First-principles data

Compound	System	Theory	Remark	Result
bcc Mo(211) surface with one Si adatom per surface cell	cell cross-section parallel to the surface: 146 Å²	PBEsol + Boltzmann transport	the same calculation in r2SCAN missed its lab check	drift-momentum loss fraction 1 − p on electron scattering (specular = 0) 0.611; dρ/d(1/t) per surface in the thick-film limit, averaged over transport directions 6.81 μΩ cm nm; one surface's contribution to (ρ − ρ0)d in a thick film with current along [11̄1̄] 6.02 μΩ cm nm; one surface's contribution to (ρ − ρ0)d in a thick film with current along [011̄] 7.59 μΩ cm nm; non-specular (diffuse) scattering cross section per defect 26.8 Å²; Δ(ρt) relative to the clean surface, per defect per nm² 2.99 μΩ cm nm
CsCl-structure NiAl(100) (Al-terminated) with one H_ads per cell	cell cross-section parallel to the surface: 131 Å²	r²SCAN + Boltzmann transport	this method missed its lab check on pure metals	drift-momentum loss fraction 1 − p on electron scattering (specular = 0) 0.050; resistivity increase due to surface scattering times film thickness, per surface, for thick films 0.56 μΩ cm nm; non-specular (diffuse) scattering cross section per defect 3.6 Å²; Δ(ρt) relative to the clean surface, per defect per nm² 0.40 μΩ cm nm
C54 TiSi2(001) with 15.9 O atoms per nm², deposited at random and annealed	mean of 2 samples, 157 Å² surface cell, with a the shortest axis and c the longest	r²SCAN + Boltzmann transport	this method missed its lab check on pure metals; the bare face reconstructs in this cell	drift-momentum loss fraction 1 − p on electron scattering (specular = 0) 0.709; dρ/d(1/t) per surface in the thick-film limit, averaged over transport directions 11.65 μΩ cm nm; one surface's contribution to (ρ − ρ0)d in a thick film with current along [100] 13.10 μΩ cm nm; one surface's contribution to (ρ − ρ0)d in a thick film with current along [010] 10.19 μΩ cm nm
CsCl-type IrAl(110) roughened by 0.25 monolayer of its own atoms on random lattice sites	mean of 2 samples, 101 Å² surface cell	LAK + Boltzmann transport	the same calculation in r2SCAN missed its lab check on pure metals; a wider cell would probably scatter more	drift-momentum loss fraction 1 − p on electron scattering (specular = 0) 0.467; dρ/d(1/t) per surface in the thick-film limit, averaged over transport directions 22.79 μΩ cm nm; one surface's contribution to (ρ − ρ0)d in a thick film with current along [001] 15.77 μΩ cm nm; one surface's contribution to (ρ − ρ0)d in a thick film with current along [11̄0] 30.04 μΩ cm nm